Calculated properties

Q: What does HSE give for Au$_3$Cr (Pm-3m, no. 221)?
A: The density of states within about 0.4 eV of the Fermi level is 0.238 states/eV per atom, the spin polarisation near the Fermi level is -22.27 % and the largest spin moment on one atom is 4.200 μB.

Q: What does AM05 give for HfN$_2$VZr$_2$ (Amm2, no. 38)?
A: The density of states within about 0.4 eV of the Fermi level is 0.586 states/eV per atom.

Task: estimate the rev-vdW-DF2 result for NaLi2Se9 (Imm2).
Answer: density of states within about 0.4 eV of the Fermi level 0.298 states/eV per atom

Task: estimate the HISS result for PdPtSb$_2$ (P-3m1, no. 164).
Answer: density of states within about 0.4 eV of the Fermi level 0.331 states/eV per atom

Task: estimate the GGA-PBEsol result for Al$_2$NP (Pmm2, no. 25).
Answer: density of states within about 0.4 eV of the Fermi level 0.072 states/eV per atom, shear modulus (Hill average) 54.75 GPa, Young's modulus (Hill average) 138.9 GPa, Poisson's ratio (Hill average) 0.269, Vickers hardness (empirical estimate) 8.267 GPa and longitudinal speed of sound in a polycrystal 7.803 km/s

Task: estimate the GGA-PBEsol result for ZrTiSi (P4/nmm).
Answer: density of states within about 0.4 eV of the Fermi level 0.831 states/eV per atom

Q: What does vdW-DF3-opt2 give for AgCdPt$_3$ (P2/m, no. 10)?
A: The density of states within about 0.4 eV of the Fermi level is 0.600 states/eV per atom and the energy of mixing from Pt3Ag2 and Pt3Cd2 in the R-3m structure is -38.42 meV/atom.

Q: What does GGA-PBEsol give for MgMnPt$_2$ (Pmmm, no. 47)?
A: The density of states within about 0.4 eV of the Fermi level is 0.395 states/eV per atom and the largest spin moment on one atom is 3.860 μB.

Task: estimate the GGA-PBEsol result for AlBa$_3$Ga$_2$La$_3$Si$_3$ (C2, no. 5) (in the Ca$_3$La$_3$AlGa$_2$Si$_3$ lattice).
Answer: density of states within about 0.4 eV of the Fermi level 0.678 states/eV per atom

Task: estimate the v2-sregTM result for PdSeTe (P2$_1$/c, no. 14) (+1.6% uniaxial strain parallel to [010]).
Answer: density of states within about 0.4 eV of the Fermi level 0.554 states/eV per atom

Q: What does r²SCAN give for Co$_3$Ir$_5$Nb$_4$ (P2/m, no. 10)?
A: The density of states within about 0.4 eV of the Fermi level is 1.001 states/eV per atom, the spin polarisation near the Fermi level is -16.29 % and the largest spin moment on one atom is 1.840 μB.

Task: estimate the GGA-PBEsol result for AlInSi$_2$Sr$_2$Zn$_4$ (C2, no. 5).
Answer: density of states within about 0.4 eV of the Fermi level 0.239 states/eV per atom, shear modulus (Hill average) 48.47 GPa, Young's modulus (Hill average) 116.4 GPa, highest zone-centre vibration of the computed cell 336.9 cm⁻¹, energy of mixing from SrZn2AlSi and SrZn2InSi in the Imm2 structure 0.434 meV/atom and Poisson's ratio (Hill average) 0.201

Task: estimate the LDA result for Te$_3$Ti (P2$_1$/m, no. 11).
Answer: density of states within about 0.4 eV of the Fermi level 0.408 states/eV per atom

Q: What does SOGGA11 give for AuBa$_4$CuMg$_2$Sn$_4$ (Imm2, no. 44)?
A: The density of states within about 0.4 eV of the Fermi level is 0.658 states/eV per atom.

Task: estimate the r²SCAN result for Ca8CoPt (Fm-3m).
Answer: density of states within about 0.4 eV of the Fermi level 0.696 states/eV per atom and highest zone-centre vibration of the computed cell 234.3 cm⁻¹

Q: What does optPBE-vdW give for GaIn$_3$Sc$_4$Sr$_4$ (I4mm, no. 107) (+2% uniaxial strain parallel to [110])?
A: The density of states within about 0.4 eV of the Fermi level is 0.790 states/eV per atom, the energy relative to the unstrained cell is 1.130 meV/atom and the uniaxial stress, positive in tension is 0.872 GPa.

Task: estimate the r2SCAN+D3(BJ)-ATM result for Ga$_2$N$_3$ScZr$_6$ (C2/m, no. 12).
Answer: density of states within about 0.4 eV of the Fermi level 0.710 states/eV per atom

Q: What does SOGGA11 give for In2Al4N5As (Cm)?
A: The density of states within about 0.4 eV of the Fermi level is 0.052 states/eV per atom.

Task: estimate the rVV10+SOC result for Al$_4$Co$_4$TaTi (Cmmm, no. 65).
Answer: density of states within about 0.4 eV of the Fermi level 0.875 states/eV per atom, largest spin moment on one atom 1.368 μB and largest orbital moment on one atom, in size 0.049 μB

Task: estimate the SCAN result for CSi$_5$ (P-6m2, no. 187) (-1% uniaxial strain parallel to [1-100]).
Answer: density of states within about 0.4 eV of the Fermi level 0.108 states/eV per atom

Task: estimate the WC result for SrMnRhAs2 (F222).
Answer: density of states within about 0.4 eV of the Fermi level 0.584 states/eV per atom and largest spin moment on one atom 2.176 μB

Task: estimate the HSE12+SOC result for Au$_2$Si$_3$Sr$_2$Zn$_3$ (C2, no. 5).
Answer: density of states within about 0.4 eV of the Fermi level 0.279 states/eV per atom

Q: What does r²SCAN give for MoN$_2$Zr (P312, no. 149) (in the TiMoN$_2$ lattice)?
A: The density of states within about 0.4 eV of the Fermi level is 0.276 states/eV per atom.

Task: estimate the GGA-PBEsol result for Pt$_4$Ru$_2$Sc$_5$Zr (I4/mmm, no. 139).
Answer: density of states within about 0.4 eV of the Fermi level 0.569 states/eV per atom, highest zone-centre vibration of the computed cell 319.8 cm⁻¹ and energy of mixing from Sc3RuPt2 and Zr3RuPt2 in the P4/mmm structure 20.85 meV/atom

Q: What does r2SCAN+rVV10 give for AuMnNNi$_2$ (P4/mmm, no. 123)?
A: The density of states within about 0.4 eV of the Fermi level is 0.532 states/eV per atom, the spin polarisation near the Fermi level is -24.31 % and the largest spin moment on one atom is 3.446 μB.

Q: What does rev-vdW-DF2 give for BaCuSn$_3$ (I4mm, no. 107) (remark: doubtful)?
A: The density of states within about 0.4 eV of the Fermi level is 0.296 states/eV per atom.

Task: estimate the BEEF-vdW result for LiIrNiGa (Imm2).
Answer: density of states within about 0.4 eV of the Fermi level 0.401 states/eV per atom

Task: estimate the LDA result for Zr3Ta2Al (Cmmm).
Answer: density of states within about 0.4 eV of the Fermi level 1.154 states/eV per atom

Task: estimate the GGA-PBEsol result for alpha-CTa$_2$ (P-3m1, no. 164).
Answer: density of states within about 0.4 eV of the Fermi level 0.276 states/eV per atom and highest zone-centre vibration of the computed cell 692.2 cm⁻¹

Task: estimate the LDA (VWN) result for Pt$_2$S$_3$Se$_2$TaTe (Cm, no. 8).
Answer: density of states within about 0.4 eV of the Fermi level 0.382 states/eV per atom

Task: estimate the HSE result for CN$_5$Ta$_5$Ti (P3m1, no. 156).
Answer: density of states within about 0.4 eV of the Fermi level 0.327 states/eV per atom

Task: estimate the GGA-PBEsol result for Al$_3$Fe$_2$GaRh$_6$ (I4mm, no. 107).
Answer: density of states within about 0.4 eV of the Fermi level 0.533 states/eV per atom, spin polarisation near the Fermi level -52.23 %, shear modulus (Hill average) 96.42 GPa, Young's modulus (Hill average) 251.9 GPa, highest zone-centre vibration of the computed cell 367.0 cm⁻¹ and largest spin moment on one atom 3.191 μB